* substitutional C on an O site with added F near the amorphous HfO2/amorphous InGaZnO4 interface, 3.1 angstroms inside the InGaZnO4 (amorphous) from interface 1: HSE06 hybrid DFT (remark: one site in one model; includes a wider rearrangement of the stack; an unsure charge correction; not checked against measurements) F dissociation energy to interstitial F 5.0 Å into a-InGaZnO4, E_F at the VBM of a-InGaZnO4 0.82 eV, E_b(F) referenced to F interstitial 5.0 Å inside a-InGaZnO4, bound > 0, E_F = midgap of a-InGaZnO4 0.82 eV, E_b(F) referenced to F interstitial 5.0 Å inside a-InGaZnO4, bound > 0, E_F = E_C of a-InGaZnO4 0.82 eV